Simulation summary

Hf2InTe4 [P2/m] was studied in HSE06 hybrid DFT, where its K_0 equals 26 GPa.
Within HSE06 hybrid DFT, tetragonal WPt2Cd [P4/mmm] is found to have a formation energy from the elements of -0.36 eV atom⁻¹.
Within r2SCAN meta-GGA, orthorhombic H3GaNF3 [Aem2] (+0.75% biaxial strain in the (010) plane) (remark: doubtful) is found to have a harmonic mean of the directional hole effective masses of 4.354 m_0.
tetragonal Ba6Bi3S2 [I4/mmm] was studied in MACE-MPA-0 (machine-learned potential), where its lowest q = 0 optical phonon frequency ν_opt (minus sign if imaginary) equals -25.01 cm^-1.
orthorhombic MnAl6 (-2.25% uniaxial strain along [001]) was studied in PET-OMAD-S (machine-learned potential), where its mean atomic volume equals 14.8 Å³/atom.
orthorhombic MgSc5Ni3Au3 [Imm2] (on the lattice of MgSc5Cu3Ni3) was studied in HSE06 hybrid DFT, where its theoretical bandgap energy equals 0.00 eV.
Within DFT (PBEsol), tetragonal KInSe2 [I-42d] is found to have a formation energy from the elements of -0.85 eV atom⁻¹.
orthorhombic NbV3Mo2Si2 [Pmm2] was studied in r2SCAN meta-GGA, where its lattice parameter a equals 4.790 Å, its lattice constant b equals 4.894 Å, its c equals 4.790 Å, its theoretical density equals 7.303 g cm⁻³, its mean nearest-neighbour distance equals 2.467 Å and its minimum first-shell coordination distance d_min of Mo equals 2.434 Å.
orthorhombic Cr2TaMoC4 [Pmm2] (+1.5% uniaxial strain along [010]) was studied in r2SCAN meta-GGA, where its density of electronic states g(E) within roughly 0.2 eV on either side of the Fermi level equals 0.475 states/eV per atom, its energy difference ΔE with respect to the unstrained lattice equals 4.694 meV atom⁻¹ and its σ_uniaxial (tensile > 0) equals 10.53 GPa.
trigonal Hf2SnS4Se2 [P3m1] (at 2 GPa) was studied in r²SCAN+D3(BJ), where its mean atomic volume equals 22.3 Å³/atom.
hexagonal Co4PdNi [P-6m2] was studied in DFT-LDA, where its net spin moment equals 1.31 μB/atom.
Within HSE06 hybrid DFT, MgSc2Se2Te2 [C2] is found to have a theoretical density of 3.724 g cm⁻³, a mean nearest-neighbour distance of 2.638 Å, a lattice parameter a of 8.627 Å, a lattice constant b of 12.21 Å, a c of 6.139 Å and a conventional unit cell angle β of 133.3 °.
hexagonal YAuO2 [P63/mmc] was studied in DFT (PBEsol) (remark: without LO-TO splitting), where its top zone-centre optical mode equals 684 cm^-1.
rhombohedral Mg6S5Te [R3] was studied in HSE06+BSE, where its RI at 589 nm (incl. excitons) equals 2.291.
monoclinic K2AuAgTe2 [C2/m] was studied in DFT (PBEsol), where its strong-absorption onset (α = 10 μm⁻¹) equals 1.739 eV, its 589 nm reflectivity equals 27.16 %, its refractive index at 589 nm equals 2.682, its extinction coefficient κ (λ = 589 nm) equals 1.082, its refractive index at 193 nm equals 1.190 and its extinction coefficient κ (λ = 193 nm) equals 1.346.
tetragonal Fe6IrPtAl8 [I4/mmm] was studied in DFT (PBEsol), where its mean atomic volume equals 12.1 Å³/atom.